With r²SCAN, we obtain for SrMg2MoN4 (space group Pmn21) a modulus of hydrostatic compression of 98.5 GPa. Calculations on Pb3Zr2TiO9 (space group Cm) with r²SCAN yield a modulus of hydrostatic compression of 119 GPa. Calculations on Ba2ZrW2N6 (space group R-3m) with r²SCAN yield a modulus of hydrostatic compression of 71.4 GPa. With r²SCAN, we obtain for Na2TbWO4(PO4) (space group Ibca) a modulus of hydrostatic compression of 64.2 GPa. With r2SCAN+rVV10, we obtain for SrAgSbSe3 (space group P21/m) a modulus of hydrostatic compression of 40.9 GPa. With r²SCAN, we obtain for V2Pt (space group Fmmm) a modulus of hydrostatic compression of 146 GPa. With r²SCAN, we obtain for BaEr2ZnO5 (space group Pnma) a modulus of hydrostatic compression of 145 GPa. With r²SCAN, we obtain for BaPt3P2 (space group C2/m) a modulus of hydrostatic compression of 103 GPa. Calculations on SrPd2S3 (space group P41212) with r²SCAN yield a modulus of hydrostatic compression of 48.9 GPa. Calculations on Ba6Rh2Ag (space group P-31m) with r²SCAN yield a modulus of hydrostatic compression of 16.8 GPa. With r²SCAN, we obtain for Sr2TiO(AsO4)2 (space group Cc) a modulus of hydrostatic compression of 92.8 GPa. Calculations on Sr5Nb4O15 (space group P-3m1) with r²SCAN yield a modulus of hydrostatic compression of 132 GPa. With r2SCAN+rVV10, we obtain for C6H8CdClO3P (space group C2/c) a modulus of hydrostatic compression of 24.7 GPa. Calculations on LaTaO4 (lanthanum orthotantalate) (space group I41/a) with r²SCAN yield a modulus of hydrostatic compression of 117 GPa. With r²SCAN, we obtain for Sc4ZnGeC2 (space group P-6m2) a modulus of hydrostatic compression of 92.9 GPa. Calculations on Ba2NbO4 (space group I4/mmm) with r²SCAN yield a modulus of hydrostatic compression of 122 GPa.